1. Y₂Pt₄In₃Sn [#115]: r²SCAN density of states at the Fermi level with spin-orbit coupling 0.33 per eV per atom